Computed values

formula & symmetry & system & method & remark & VBM depth below vacuum [eV] & experimental value \\
\hline
(010)-oriented orthorhombic Pb$_4$SnSe$_2$Te$_3$ surface & Imm2 & 6.3 Å film & HISS & - & 4.66 & - \\
GaSeF & Pnnm & sheet, 2 layers & r2SCAN+D3(BJ) & - & 7.96 & - \\
TlCdBr3 & Pnma & (001) surface, 22.8 Å film & DFT (r2SCAN) & - & 6.46 & - \\
MgH2OCl2 & Pnma & (001) surface, 16.9 Å film & v2-sregTM & - & 5.77 & - \\
(010)-oriented monoclinic Cs$_2$CaCd$_2$S$_4$ surface & C2/m & 8.4 Å film & DFT-LDA & - & 4.50 & - \\
(010)-oriented R-Nb$_2$O$_5$ surface & C2/m & 5.7 Å film & r2SCAN+D3(BJ) & - & 6.65 & Nb2O5 (phase not stated): ionisation energy 7.79 eV \\
trigonal HfW$_2$O$_8$ & P-3m1 & 2D form, 2 layers & rev-vdW-DF2 & - & 9.15 & - \\
FeMoO4Cl & #129 & isolated sheet, N = 2 layers & r2SCAN+rVV10 & not the ground state & 8.39 & - \\
(001)-oriented monoclinic VAlO$_3$ surface & P2$_1$/m & 14.0 Å film & r2SCAN+D3(BJ)-ATM & not the ground state & 5.84 & - \\
CsLiPbSe$_2$ & - & film, in (001) orientation,, about 10 Å thick (on the ordered crystal's own axes) & DFT-LDA & - & 4.01 & - \\
(11-20)-oriented rhombohedral ordered In$_{0.25}$Al$_{0.75}$As$_{0.5}$Sb$_{0.5}$ surface & R3m & 4.3 Å film & hybrid DFT (HSE06) & - & 5.69 & - \\
MgCd$_2$S$_3$ & - & film, in (10-10) orientation,, about 10 Å thick ({211} on the underlying cubic axes), with Zn for the outermost Cd & DFT (r2SCAN) & - & 5.86 & - \\
(11-20)-oriented rhombohedral ordered AlAs$_{0.6}$Sb$_{0.4}$ surface & R3m & 6.2 Å film & DFT (r2SCAN) & - & 5.35 & - \\
(100)-oriented orthorhombic ordered In$_{0.8}$Ga$_{0.2}$N surface & Imm2 & 6.9 Å film & r2SCAN+SOC & - & 5.41 & - \\
Hf2TiS5Se & - & neutral Se-on-S antisite (site 2 of 5) in a sheet, 27-atom cell & hybrid DFT (HSE06) & - & 6.53 & - \\
(100)-oriented tetragonal Ba$_2$Ca$_2$SbBiS surface & I4mm & 5.2 Å film & HSEsol & - & 3.33 & - \\